First-principles data

Task: estimate the hybrid DFT (HSE06) result for C on Al's site next to Mg on Al's site in α-Al2O3 (R-3c) (charge +2, spin 1, about C1 symmetry, nucleus: Al with 6 O at 1.79 to 2.01 Å, 3.3 Å from the atom with the most spin) (remark: the isotropic part lacks core polarization).
Answer: principal ²⁷Al hyperfine value (smallest in size) -12.6 MHz, principal ²⁷Al hyperfine value (middle in size) -14.2 MHz and principal ²⁷Al hyperfine value (largest in size) -14.8 MHz

Task: estimate the hybrid DFT (HSE06) result for Mg on Al's site next to Zn on Al's site in wurtzite AlN (P63mc) (charge +1, spin 3/2, about C1 symmetry, nucleus: Al with 4 N at 1.87 to 1.91 Å, 1.91 Å from the atom with the most spin) (remark: the ground state is unsure; the isotropic part lacks core polarization).
Answer: principal ²⁷Al hyperfine value (smallest in size) -7.31 MHz, principal ²⁷Al hyperfine value (middle in size) -8.55 MHz and principal ²⁷Al hyperfine value (largest in size) -8.61 MHz